Computed values

- CaSe2O5 (space group C2/c), neutral Cu interstitial, 32-atom cell, from the pure elements: PBEsol E_form 1.79 eV
- CuCo₄Ti₃ (space group R3̄m), Fe substitutional on Co (Fe_{Co}) (next to 6 Co, 3 Cu and 5 Ti), 1 of 16 replaced: PET-OMat-S (machine-learned potential) substitutional energy 0.22 eV
- SnInSrH (space group P3m1): PBEsol theoretical energy gap 0.37 eV
- CrBO₄ (space group I4̄): r2SCAN average electron effective mass 4.61 mₑ
- serrabrancaite (H₂MnPO₅): r²SCAN+rVV10 (remark: not the ground state) max. atomic spin moment m_s 3.439 Bohr magnetons
- Ba3Au3Ag2 (space group Cmcm), (110) surface, 8.8 Å film: r²SCAN+D3(BJ)-ATM surface energy γ 0.72 J/m2
- wolframite-type ScTaO4 (space group P2/c), Al substituting for Ta, 1 in 4: DD-r²SCANH (remark: doubtful) theoretical widest gap in the density of states around E_F 3.032 eV
- CaPdAs2 (space group Cmcm), (001) surface, 9.3 Å film: BLYP (remark: doubtful: it includes the strain energy of another functional's geometry) surface energy γ 0.38 J/m2
- Rh5NiS8 (space group I-4m2), neutral S vacancy (next to 4 Rh), 28-atom cell, from the pure elements: PBEsol E_form 2.81 eV
- SnInScF₆ (space group P3): vdW-DF-C09 average electron effective mass 0.79 mₑ
- stannite-type HgCu₂GeS₄, Mo substitutional on Hg (Mo_{Hg}), 1 of 4 replaced: LDA+U (remark: doubtful: the moment doesn't fit the electron count, so bands are partly filled on this k-mesh) total magnetic moment per cell 1.779 Bohr magnetons, max. atomic spin moment m_s 0.906 Bohr magnetons
- HgMgS₂ (space group Cm): r2SCAN VRH shear modulus G 17.73 GPa, VRH-averaged elastic modulus E 48.35 GPa, ν_VRH 0.363, polycrystalline longitudinal sound velocity 4.084 km s⁻¹, shear sound speed (polycrystalline) 1.893 km s⁻¹, Debye temperature from elastic constants 219.3 K
- Sr₂SbSnP (space group P2₁/m): PBEsol E_form -0.79 eV atom⁻¹
- In₂AgSbTe₂(110) (space group Cmc2₁), 13.7 Å thick: HISS theoretical energy gap 1.17 eV
- CuAg₂NiO₄ (space group P2/m), neutral Cu interstitial (Cuᵢ), 32 atoms per supercell, pure elements as reference: r2SCAN E_form 0.97 eV
- Al₂Pt₂Ba(100) (space group P4/nmm), 4.4 Å thick: PBEsol work function Φ 3.15 eV
- Co₂Ru₃Mo₂ (space group P3m1), Ni substitutional on Co (Ni_{Co}) (site 4 of 4), with 25% nickel: r2SCAN lattice parameter a 2.707 Å, c lattice constant 29.79 Å, average distance from the dopant site to its 12 nearest neighbors 2.612 Å, atomic volume change ΔΩ/Ω_0 -0.071 %
- TiPd2 (space group I4/mmm), Sn substituting for Pd, 1 in 18: vdW-DF (remark: doubtful: it includes the strain energy of another functional's geometry) substitutional energy 0.25 eV
- Bi₂CdCa₂ (space group Cmc2₁), Hg substitutional on Cd (Hg_{Cd}), 1 of 6 replaced: PBE0-1/3 theoretical widest gap in the density of states around E_F 1.280 eV, theoretical highest occupied to lowest unoccupied eigenvalue gap 1.280 eV
- Au₁₃Pd₃ (space group Amm2), neutral vacancy on the Pd sublattice (V_{Pd}) (next to 11 Au and 1 Pd), Pd-rich environment, 32 atoms per supercell: r2SCAN E_form 0.94 eV
- Ga₃In₅P₈ (space group Cm), Zn substitutional on In (Zn_{In}) (site 3 of 5), 1 of 15 replaced: r2SCAN lattice parameter a 6.987 Å, lattice constant b 4.035 Å, c lattice constant 26.64 Å, average distance from the dopant site to its 4 nearest neighbors 2.363 Å, atomic volume change ΔΩ/Ω_0 -1.193 %
- Ag₂SeO₄(001) (space group Fddd), 6.3 Å thick: HISS E_vac − E_CBM 4.57 eV
- Ti3Ru2Pt (space group P4/mmm), (101) surface, 8.8 Å film: LDA (remark: doubtful: it includes the strain energy of another functional's geometry) surface energy γ 2.91 J/m2
- Al₈NiTa₂Ti (space group Fmmm): PBEsol E_form -0.25 eV atom⁻¹